{"compound": "TiSr2O3F2", "space_group": "No. 129", "method": "DFT-PBEsol", "lowest Γ-point phonon frequency excluding acoustic modes (imaginary reported as negative) [cm-1]": 51.11}
{"compound": "RuAsO4", "space_group": "No. 109", "system": "point defect V_As^0, 24-atom cell, from the pure elements", "method": "DFT-HSE06", "remark": "doubtful: it includes the strain energy of another functional's geometry", "E_f [eV]": 4.20}
{"compound": "ScSeCl", "space_group": "Pmmn", "system": "sheet, 3 layers", "method": "rVV10", "cleavage energy E_cl [J/m2]": 0.30}
{"compound": "Sr5BaN3H3", "space_group": "No. 157", "method": "DFT-PBEsol", "V/N [Å³ per atom]": 19.5}